Calculated properties

## LiMgP [P63mc]
LAK results
magnetic moment: 0.00 μB per atom